orthorhombic TiSi2 [Fddd], C54 structure, axes b < a < c, in compression along [001], other stresses relaxed; r2SCAN; Young's modulus (at small strain) 421 GPa
cubic NiAl [Pm-3m], under uniaxial compression along [110], all other stress components relaxed; r2SCAN; Young's modulus (at small strain) 223 GPa
cubic CaF2 [Fm-3m], CaF2-type, under uniaxial tensile stress along [110]; r2SCAN; Young's modulus (at small strain) 103 GPa
cubic NbN [Fm-3m], under uniaxial tension along [110], all other stress components relaxed; r2SCAN (remark: in r2SCAN the structure is unstable, or nearly so, even before it's strained); Young's modulus (at small strain) 223 GPa
hexagonal Ti [P6_3/mmc], under uniaxial tension along [2-1-10], all other stress components relaxed; r2SCAN (remark: in r2SCAN the structure is unstable, or nearly so, even before it's strained); Young's modulus (at small strain) 140 GPa
TaAl3 [I4/mmm], D022 structure, in tension along [110], other stresses relaxed; r2SCAN; Young's modulus (at small strain) 322 GPa
SiC [F-43m], in tension along [111], other stresses relaxed; r2SCAN; Young's modulus (at small strain) 569 GPa
LiNbO3 [R3c], LiNbO3-type structure, in compression along [0001], other stresses relaxed; r2SCAN; Young's modulus (at small strain) 205 GPa
tetragonal NbAl3 [I4/mmm], D022 structure, in tension along [110], other stresses relaxed; r2SCAN; Young's modulus (at small strain) 322 GPa
cubic Ta [Im-3m], under uniaxial tension along [110], all other stress components relaxed; r2SCAN; Young's modulus (at small strain) 180 GPa
hexagonal Si3N4 [P6_3/m], β-Si3N4 type, under purely uniaxial compressive stress along [2-1-10]; r2SCAN; Young's modulus (at small strain) 345 GPa
hexagonal Co [P6_3/mmc], under uniaxial compression along [0001], all other stress components relaxed; PBEsol; Young's modulus (at small strain) 414 GPa
hexagonal AlN [P6_3mc], wurtzite-type, stretched along [2-1-10] with transverse and shear stresses relaxed to zero; r2SCAN; Young's modulus (at small strain) 351 GPa
GaAs [F-43m], in tension along [100], other stresses relaxed; r2SCAN; Young's modulus (at small strain) 86 GPa
trigonal SiO2 [P3_121], α-quartz polymorph, unconfined uniaxial compression parallel to [10-10]; r2SCAN; Young's modulus (at small strain) 76 GPa
tetragonal Ru2Al3 [I4/mmm], Os2Al3 prototype, [100] tensile loading, all other stresses zero; r2SCAN; Young's modulus (at small strain) 280 GPa